Calculated properties

Crystal, System, Method, Shortest adsorbate–surface I–Ti distance [angstrom], Largest change in I-Si bond length on adsorption [angstrom], Largest change in Si-H bond length on adsorption [angstrom]
SiH2I2 on a chlorinated rutile TiO2(110) slab with 2.6 terminal and 2.6 bridging Cl per square nanometre, "coverage 0.87 per nm², intact", r2SCAN+rVV10, 3.29, 0.024, 0.012